r2SCAN meta-GGA predicts that orthorhombic CrRu6Ga5 [Immm] has a Cr 3d orbital occupancy per atom of 4.8, an occupied Cr 3d band centre relative to E_F of -1.88 eV, a Ru 4d orbital occupancy per atom of 7.4, an occupied Ru 4d band centre relative to E_F of -2.16 eV, a Ga 4s orbital occupancy per atom of 1.0 and an occupied Ga 4s band centre relative to E_F of -7.37 eV.
r2SCAN meta-GGA gives orthorhombic Sc3Pd4Ge4 [Immm] a Ge 4p orbital occupancy per atom of 3.1 and an occupied Ge 4p band centre relative to E_F of -3.34 eV.